First-principles data

monoclinic GaInS$_{2}$ in C2/c, no. 15, (0 0 1) surface plane, 11.9 Å thick
functional: r2SCAN+SOC
surface formation energy: 0.47 J m-2

inverse Heusler CoFe$_{2}$Si in F$\bar{4}$3m, no. 216, (1 1 0) surface plane, 7.8 Å thick
functional: HSE
remark: doubtful: it includes the strain energy of another functional's geometry
surface formation energy: 1.54 J m-2

tetragonal PtZr$_{2}$Si$_{2}$ in P4/mbm, no. 127, (1 0 0) surface plane, 9.5 Å thick
functional: r²SCAN
surface formation energy: 1.97 J m-2

cubic Ga$_{6}$NiLa$_{2}$ in Fm$\bar{3}$m, no. 225, (3 1 1) surface plane, 10.6 Å thick
functional: r²SCAN
remark: doubtful: the cell, or its vacuum, may be too small for this result
surface formation energy: 0.95 J m-2

tetragonal Cu$_{5}$Pd$_{2}$Rh in I4/mmm, no. 139, (1 0 0) surface plane, 7.6 Å thick
functional: GGA-PBEsol
surface formation energy: 1.91 J m-2

hexagonal NaSe (disodium diselenide) in P6$_{3}$/mmc, no. 194, (11$\bar{2}$0) surface plane, 11.6 Å thick
functional: HSE
surface formation energy: 0.34 J m-2

trigonal Al$_{7}$Zn$_{2}$ in P$\bar{3}$1m, no. 162, (10$\bar{1}$0) surface plane, 8.5 Å thick
functional: HSE
remark: doubtful: it includes the strain energy of another functional's geometry
surface formation energy: 0.91 J m-2

tetragonal Ni$_{5}$Fe in P4/mmm, no. 123, (1 1 0) surface plane, 5.2 Å thick
functional: SOGGA
remark: doubtful: it includes the strain energy of another functional's geometry
surface formation energy: 2.82 J m-2

monoclinic BiAgSrSe$_{3}$ in P2$_{1}$/m, no. 11, (0 1 0) surface plane, 4.2 Å thick
functional: HISS+SOC
remark: doubtful: it includes the strain energy of another functional's geometry
surface formation energy: 0.32 J m-2

tetragonal NbTa$_{2}$TiC$_{4}$ in I$\bar{4}$m2, no. 119, (1 0 0) surface plane, 8.8 Å thick
functional: HSE
remark: doubtful: it includes the strain energy of another functional's geometry
surface formation energy: 1.64 J m-2

tetragonal Al$_{2}$InAs$_{2}$Sb in I$\bar{4}$m2, no. 119, (1 0 0) surface plane, 6.3 Å thick
functional: LDA
remark: doubtful: it includes the strain energy of another functional's geometry
surface formation energy: 0.78 J m-2

hexagonal PtBa in P6$_{3}$/mmc, no. 194, (11$\bar{2}$0) surface plane, 10.0 Å thick
functional: HSE
remark: doubtful: it includes the strain energy of another functional's geometry
surface formation energy: 0.61 J m-2

orthorhombic PbTlBr$_{3}$ in Cmcm, no. 63, (1 1 0) surface plane, 12.4 Å thick
functional: GGA-PBEsol
surface formation energy: 0.20 J m-2

Ti5Pd3 in P4/mmm, (110) surface, 10.2 Å film
functional: N12
remark: doubtful: it includes the strain energy of another functional's geometry
surface formation energy: 2.03 J m-2

orthorhombic Mo$_{3}$W$_{2}$V$_{3}$ in Immm, no. 71, (1 0 0) surface plane, 6.1 Å thick
functional: GGA-PBEsol
surface formation energy: 3.63 J m-2

tetragonal Ag$_{5}$Pt$_{3}$ in P4/mmm, no. 123, (1 1 0) surface plane, 7.9 Å thick
functional: GGA-PBEsol
surface formation energy: 1.50 J m-2

Sc3Hf2N4 in C2/m, (001) surface, 6.7 Å film
functional: HISS
remark: doubtful: it includes the strain energy of another functional's geometry
surface formation energy: 2.19 J m-2

tetragonal BiLaO$_{2}$Te in I4mm, no. 107, (1 0 0) surface plane, 4.0 Å thick
functional: HSE
surface formation energy: 0.55 J m-2

tetragonal Bi$_{2}$PdRuHf$_{2}$ in I$\bar{4}$2d, no. 122, (0 1 0) surface plane, 6.8 Å thick
functional: PET-OMat-S (machine-learned potential)
surface formation energy: 1.18 J m-2

Nb2RhCo2 in P4/mbm, (100) surface, 10.1 Å film
functional: BEEF-vdW
remark: doubtful: it includes the strain energy of another functional's geometry
surface formation energy: 2.67 J m-2

tetragonal Rh$_{3}$MnZr$_{4}$ in P4/mmm, no. 123, (1 1 0) surface plane, 9.1 Å thick
functional: GGA-PBEsol
surface formation energy: 1.84 J m-2

tetragonal Al$_{2}$VTi in P4/mmm, no. 123, (1 1 0) surface plane, 7.7 Å thick
functional: GGA-PBEsol
surface formation energy: 1.91 J m-2

rhombohedral Pt$_{2}$PdSb$_{2}$ in R$\bar{3}$m, no. 166, (10$\bar{1}$1) surface plane, 10.3 Å thick
functional: r²SCAN
surface formation energy: 1.02 J m-2

rhombohedral Ga$_{2}$InLa$_{4}$ in R$\bar{3}$m, no. 166, (10$\bar{1}$1) surface plane, 4.5 Å thick
functional: GGA-PBEsol
surface formation energy: 0.94 J m-2

B11 AgTi in P4/nmm, no. 129, (1 0 1) surface plane, 8.1 Å thick
functional: r²SCAN
surface formation energy: 1.82 J m-2

orthorhombic Cd$_{5}$Se$_{2}$Te$_{3}$ in Imm2, no. 44, (1 0 0) surface plane, 4.5 Å thick
functional: GGA-PBEsol
surface formation energy: 0.25 J m-2

monoclinic AlInPSb in Cc, no. 9, (0 1 0) surface plane, 17.0 Å thick
functional: r²SCAN
surface formation energy: 0.65 J m-2

cubic InPdPtZr in F$\bar{4}$3m, no. 216, (1 1 0) surface plane, 9.3 Å thick
functional: r2SCAN+SOC
remark: doubtful: it includes the strain energy of another functional's geometry
surface formation energy: 1.39 J m-2

tetragonal CuNi$_{2}$Mo in P4/mmm, no. 123, (1 1 0) surface plane, 5.5 Å thick
functional: r²SCAN
surface formation energy: 2.54 J m-2

tetragonal AlPt$_{8}$ in I4/mmm, no. 139, (1 0 0) surface plane, 12.4 Å thick
functional: MEAM (force field)
surface formation energy: 2.29 J m-2

tetragonal Pt$_{5}$Y$_{4}$Ca in P4/mmm, no. 123, (1 0 1) surface plane, 10.2 Å thick
functional: r²SCAN
surface formation energy: 1.53 J m-2

tetragonal RhIr$_{4}$Mo$_{5}$ in P4/mmm, no. 123, (1 1 0) surface plane, 5.8 Å thick
functional: HSE
remark: doubtful: it includes the strain energy of another functional's geometry
surface formation energy: 3.63 J m-2